Calculated properties

r2SCAN on r2SCAN+rVV10 geometries run on bare Mo(110), surface Mo atom (bonded to H and 10 Mo, and to C of the adsorbate; level with the adsorbate-free surface's top heavy atom) beside intact adsorbed MgCp2, coverage 0.89 per nm² (remark: partly dissociated, with a bond stretched by over 18%) finished: initial-state Bader charge of Mo (no core hole) = 0.14 e, Bader charge on core-ionised Mo, counting the hole's positive charge = -0.32 e
HSE06 on r2SCAN geometries run on amorphous In2O3, O atom (bonded to 4 In; 1.73 Å from the defect) at an O vacancy (charge +2; the missing O was bonded to 4 In; nearest metals In at 2.1 Å, In at 2.3 Å, In at 2.6 Å, In at 2.7 Å and In at 3.3 Å) (remark: such values missed their lab check; a learned potential made the glass) finished: C_Q(¹⁷O) = 3.45 MHz
DD-PBE0 on r2SCAN geometries run on an extra La atom in amorphous SrTiO3, Fermi level at mid-gap (remark: not checked against measurements; a learned potential made the glass) finished: energetically favored charge state = 3 e
r2SCAN on HSE06 geometries run on 4H-SiC [P63mc], Ga on Si's site next to Ti on Si's site, 4H polytype, charge 0, spin 1/2, on the hexagonal site of Si and the quasi-cubic site of Si, about Cs symmetry, nucleus: Si with 4 C at 1.85 to 1.90 Å, 1.85 Å from the atom with the most spin, mean of 2 alike (remark: probably depends on the cell's size; the isotropic part lacks core polarization) finished: A_iso(²⁹Si) = 11.0 MHz, anisotropic ²⁹Si hyperfine constant b (A∥ = a + 2b) = -0.27 MHz
RPBE on r2SCAN geometries run on orthorhombic ZrSi2 [Cmcm], vacancy-assisted manganese migration, on Zr's site, paired with a Zr vacancy, axes c < a < b finished: m_Mn at the TS = 2.39 μB
HSE06-D3//r2SCAN+rVV10 run on NF3 adsorbed on chlorinated m-HfO2(-111) (2.3 nm⁻² terminal Cl, 6.9 nm⁻² bridging Cl), undissociated, 0.76 molecules/nm² (remark: not checked against measurements) finished: E_slab+ads − E_slab − E_ads,free = -0.17 eV
RPBE//rev-vdW-DF2 run on TiI4 on the Si-terminated TiSi2(111) slab (Strukturbericht C54, initial I adatom density 5.9 per nm²), 1.36 nm² surface supercell (remark: the same calculation in rev-vdW-DF2 missed its lab check on clean surfaces; the layer has a lower arrangement that the search missed) finished: chemisorption or physisorption energy (negative if bound) = 0.58 eV
HSE06 run on regular Si-O bond near the interface of SiO2 on relaxed Si0.25Ge0.75(001), 2.1 Å into the amorphous SiO2 from interface 1, total charge 0, reaction: among the atoms of Si-O + H2, a step that breaks Si-O and H-H and forms Si-H and O-H (remark: one path at one site in one model; a more direct path may be much lower; not checked against measurements) finished: apparent reaction barrier measured from the isolated neutral site and gaseous H2 = 3.10 eV
rev-vdW-DF2//r2SCAN+rVV10 run on a-InGaZnO4 (6.9 OH/nm²), reaction O-H* + ZrCp(NMe2)3 → O-Zr(C5H5)(NMe2)2* + HNMe2 (first ligand exchange), 1.16 nm² surface cell (remark: not checked against measurements; one patch of a glass that a learned potential made) finished: adsorption energy prior to reaction (negative values indicate binding) = -2.26 eV, reaction energy after byproduct desorption, relative to the separated reactants = -1.39 eV, overall reaction energy at the most favourable site found (isolated reactants → isolated products) = -2.35 eV, net energy change for adsorption plus surface reaction, starting from separated reactants and excluding product desorption = -1.87 eV, E_des of the gas-phase product = 0.49 eV
r²SCAN run on amorphous In-Ga-Zn oxide (In:Ga:Zn = 2:3:1), Ga atom (neighbours O at 1.80, 1.84, 1.86 and 1.86 Å; nearest metal Ga at 2.96 Å), defect-free, quenched sample 7 (remark: not checked against measurements; a learned potential made the glass) finished: initial-state gallium 1s core-electron binding energy minus its mean value in the film without defects = -0.28 eV
r²SCAN run on GaAs [F-43m], ordered alloy with Sb on 1 of 8 As sites, neutral Ga8As7Sb cell of symmetry F-43m, in tension along [111], other stresses relaxed (remark: not checked against measurements; earlier instabilities weren't tested) finished: ideal tensile strength (ITS, first local maximum in true stress) = 12.2 GPa, engineering tensile strain at peak stress = 15 %, change in ideal tensile strength relative to the pure host = -6.9 %
r2SCAN+rVV10 run on supported aluminum cluster of 5 atoms on uncovered CoSi2(111) (Si-Co-Si trilayer-terminated), most stable structure that is 3D or stands on the surface finished: shortest intracluster Al–Al distance = 2.52 Å, nearest-neighbor distance to a surface Co atom = 2.37 Å, Bader net charge on the supported cluster (positive = electron-deficient) = 3.92 e, ms of the cluster (Hirshfeld, net) = 0.0 μB, cluster–support adhesion energy, E_adh (gas-phase cluster fixed in the adsorbed geometry as reference, positive for binding) = 11.13 eV
r²SCAN run on Mg_Ru substitutional defect in amorphous Ru70Ta30, average over sites (remark: a learned potential made the glass) finished: net Bader charge of Mg = 1.56 e, Bader volume of Mg = 4.8 Å3, magnetic moment of Mg = 0 μB, distance from Mg to its nearest neighbor = 2.54 Å
optB88-vdW on rev-vdW-DF2 geometries run on unpassivated (001) face of β-Mo2N, ordered monolayer of the amine C4H11N (R-NH2 → RNH2*, R = butyl), Γ = 5.54 molecules nm⁻², 1/cell (remark: not checked against measurements; r2SCAN+rVV10's magnetism here may be an artefact; noisy by about 0.05 eV) finished: work function of the surface without the monolayer = 4.15 eV
HSE06 on r2SCAN geometries run on amorphous Ga-Zn oxide (Ga:Zn = 2:1), O atom (bonded to 3 Ga; 2.53 Å from the defect) at interstitial H (charge -1; as a hydroxyl; nearest metals Ga at 2.4 Å, Ga at 2.4 Å, Ga at 2.6 Å, Ga at 2.9 Å and Ga at 3.0 Å) (remark: such values missed their lab check; a learned potential made the glass; metals trap two of the electrons; includes a lasting rearrangement of the glass) finished: C_Q(¹⁷O) = 5.85 MHz
LAK with a full core hole on r2SCAN geometries run on amorphous In-Ga oxide (In:Ga = 1:2), O atom (neighbours Ga at 1.92 Å (which has 4 O), In at 2.11 Å (5 O), In at 2.14 Å (6 O), Ga at 2.23 Å (6 O)), defect-free, quenched sample 2, 1 eV broadening, energy scale calibrated to ZnO's measured peak (remark: not checked against measurements; a learned potential made the glass) finished: oxygen K-edge photoabsorption cross section at peak 1 of 3 = 1.06 Mb, O K-edge absorption cross section at the 2nd of 3 peaks = 1.07 Mb, σ_peak (O K-edge XAS, peak 3 of 3) = 0.37 Mb
r²SCAN run on amorphous Ga-Zn oxide (Ga:Zn = 1:1), Zn atom (neighbours O at 1.93, 2.04, 2.13 and 2.45 Å; H at 1.68 Å; nearest metal Ga at 2.86 Å; 1.68 Å from the defect) at interstitial H (charge -1; as H on metal; nearest metals Zn at 1.7 Å, Ga at 1.8 Å, Zn at 3.1 Å, Zn at 3.2 Å and Ga at 3.2 Å) (remark: such values missed their lab check; a learned potential made the glass; usually not the lowest form at this charge) finished: ⁶⁷Zn quadrupole coupling constant (C_Q) = -22.0 MHz, asymmetry parameter η of the electric field gradient tensor = 0.70
a mean-field microkinetic model on r2SCAN+rVV10//rev-vdW-DF2 (worse than guessing on published processes) run on thermal W ALD on W(110) using W((CH3)3CN)2(N(CH3)2)2 followed by NH3 and then H2, doses: 10 Pa for 2 s then 100 Pa for 10 s then 100 Pa for 10 s, with 5 s purges (remark: this model missed its lab check; the model has no sink for the precursor's carbon, so any that stays limits growth; no growth of W, with solid WC favoured; that may be false, as this functional puts deposition too far uphill) finished: net growth per cycle (GPC) of W at 100 °C = 0.00 atoms/nm², net growth per cycle (GPC) of W at 200 °C = 0.00 atoms/nm², net growth per cycle (GPC) of W at 300 °C = 0.00 atoms/nm², net growth per cycle (GPC) of W at 400 °C = 0.00 atoms/nm²
HSE06 run on diamond cubic Si, tin–zinc complex (Sn_{Si}–Zn_{Si}), spin-polarized, total moment 1 μB at charge state -1 and 0 μB at charge state -2 finished: (1-/2-) charge transition level above the VBM = 0.94 eV, (1-/2-) charge transition level below the CBM = 0.20 eV
r2SCAN ΔSCF on HSE06 geometries run on a-Al2O3/a-SiO2 stack, Si atom (bonded to 3 O at 1.64 Å and 1 Si at 2.50 Å; 1.3 Å from the defect's centre; 1.9 Å into the amorphous SiO2 from the interface) at an O vacancy (charge 0; 2.9 Å into the amorphous SiO2 from the interface) in a stack (remark: atoms' shifts narrowly missed their lab check; one small model of the interface; the frozen core made Si's shifts 12% too large in test molecules) finished: Si 2p core-level shift relative to the same atom in the defect-free structure = -0.36 eV
PBEsol run on B1 MgO, interstitial aluminum, defect charge of +1 finished: radial distance R of the 3 nearest O atoms from Al = 1.80 Å, radial force constant kr between Al and each of its 3 nearest O neighbours = 12.3 eV/Å², minimum aluminum–magnesium separation r_min = 2.21 Å, bond-stretching force constant k between Al and its nearest Mg neighbor = 15.1 eV/Å²
r²SCAN run on interstitial-type In defect near the boundary of non-crystalline Al2O3 on non-crystalline InGaZn4O7, 4.6 Å into the amorphous Al2O3 from interface 1, bonded to 5 O at charge +3, bonded to 1 Al + 3 O at charge +1 (remark: one site in one model; shallow levels aren't counted; includes a wider rearrangement of the stack) finished: stable charge state q for any EF in the a-InGaZn4O7 gap = 3 e
r2SCAN+rVV10 run on Mg+Zr co-substituted rocksalt Al0.75Sc0.25N (cation-site fractions: 8.33% Mg, 8.33% Zr), σ = 0, single SQS configuration, Al28Sc12Zr4Mg4N48 finished: cell volume per cation = 19.20 Å3
TASK run on an N vacancy with added H near the interface of Si3N4 on the polar faces of GaN, 1.5 Å into the amorphous Si3N4 from interface 1, the Ga face, (0001), of GaN against Si3N4 (remark: one site in one model; one charge is only metastable; the glass itself may hold the carrier; the passivant doesn't stay bonded at the defect; the defect moves or rebonds away from this site; the same calculation in HSE06 missed its lab check) finished: ε(+1/0) − E_VBM, GaN = 0.30 eV
PBEsol ΔSCF on HSE06 geometries run on Si4O5N2/Si(001) interface, added S atom (bonded to 2 Si at 2.10 to 2.12 Å with an angle of 95°; 4.0 Å into the amorphous Si4O5N2 from the interface) at an N dangling bond (backed by two Si) with S in place of the N (charge 0; 4.0 Å into the amorphous Si4O5N2 from the interface) in a stack (remark: atoms' shifts narrowly missed their lab check; one small model of the interface) finished: S 2p3/2 peak position in binding energy (zero at the Si VBM, one-point experimental calibration) = 162.32 eV
rev-vdW-DF2 run on reaction Al(C2H5)3* → Al(C2H5)2* + C2H5* on Al-terminated θ-CuAl2(001) precovered with 1.1 iPr-amd per nm², 1.83 nm² cell, iPr-amd: N,N'-diisopropylacetamidinate (remark: this method missed its lab check on clean surfaces' barriers; the surface itself rearranges; the layer rearranges into a higher form than its reference, and a lower one may exist; no saddle was found on the path) finished: E_max(proposed path) − E(adsorbed reactant) = 0.10 eV
rev-vdW-DF2 run on Rh(Me-amd) adsorbed on Si-terminated MnP-type RhSi(011) (axes b < a < c) precovered with 15.2 Si per nm², 1.58 nm² cell, Me-amd: N,N'-dimethylacetamidinate finished: nearest surface Si distance from adsorbate Rh = 2.32 Å, nearest surface Si distance from adsorbate N = 1.80 Å, maximum C-N bond length within the adsorbate = 1.46 Å, C–C bond length in the adsorbate = 1.50 Å, r(Rh–N) within the adsorbate = 2.17 Å
HSE06 (partly with r2SCAN force constants) + T-matrix and Boltzmann transport run on 2H-AlN, interstitial ruthenium, defects of charge +2 at 1×10²⁰ cm⁻³, no scattering by free electrons or holes, mean over crystal directions (remark: the same calculation in r2SCAN missed its lab check on dopants that give free carriers; the defect's scattering is probably a little low) finished: drop in κ_lat at T = 300 K = 66 %, additional thermal resistivity at 300 K = 5.6 m K/kW
r²SCAN run on tetragonal ordered In0.5Al0.5P [P-4m2], interstitial gold (remark: this charge state isn't settled) finished: nearest-neighbour Au–P distance, charge state +1 = 2.36 Å, nearest-neighbour Au–P distance, charge state 0 = 2.29 Å, nearest-neighbour Au–P distance, charge state -1 = 2.30 Å
B3LYP-D4/C-PCM run on transition state in the aqueous cleavage of the Sn-O bond of Sn(OH)3-OIn(OH)2(H2O) (a cluster model of an oxide of In, Ga, Zn or Sn, such as IGZO or ITO) by water, 3 further explicit waters, in pure water, hydrolysis; at this point: Sn-O breaks finished: magnitude of the imaginary vibrational frequency = 72 cm-1
r²SCAN run on Si-site vacancy in the interface region of SiO2 on a 4H-SiC(1-100) substrate, in 4H-SiC, d = 2.1 Å from interface 2, site CN = 4 (C) (remark: one site in one model; the defect moves or rebonds away from this site; includes a wider rearrangement of the stack; the same calculation in HSE06 missed its lab check) finished: defect effective U parameter centered on charge state +1 = 1.38 eV, defect effective U parameter centered on charge state 0 = 0.08 eV, defect effective U parameter centered on charge state -1 = 0.04 eV
RPBE//rev-vdW-DF2 run on dissociation of adsorbed SiF3I into adsorbed SiF2I and F on Ni/Si-terminated NiSi(010) (b < a < c setting) (remark: not checked against measurements) finished: ΔE_rxn (species adsorbed separately) = -0.76 eV